Calculated properties

When scandium cobalt nickel boride (Sc<sub>2</sub>CoNi<sub>5</sub>B<sub>4</sub>) (Cmmm, No. 65) is calculated with r2SCAN (remark: doubtful: the cell and its end members may not have kept one structure), the energy of mixing from ScCo3B2 and ScNi3B2 in the P6/mmm structure is -10.53 meV/atom.
When scandium cobalt nickel boride (Sc<sub>2</sub>Co<sub>5</sub>NiB<sub>4</sub>) (Cmmm, No. 65) is calculated with r2SCAN (remark: doubtful: the cell and its end members may not have kept one structure), the energy of mixing from ScCo3B2 and ScNi3B2 in the P6/mmm structure is -9.658 meV/atom.